Computed values

barium strontium lead oxide (BaSrPb$_2$O$_6$) (Fm$\bar{3}$m), using the BaSrTi$_2$O$_6$ cell parameters by PBEsol => Voigt–Reuss–Hill shear modulus 113.7 GPa, VRH Young's modulus 306.1 GPa, single-crystal elastic constant C11 608.0 GPa, single-crystal elastic constant C12 194.2 GPa, single-crystal elastic constant C44 74.35 GPa, isotropic Poisson ratio (VRH) 0.346
PbSnSSe (R3m), (0001) in-plane biaxial strain of +1.6% by LAK (remark: doubtful: it relaxed to a cell whose proportions differ from the given one's by over 8%) => volume per atom 30.8 Å^3/atom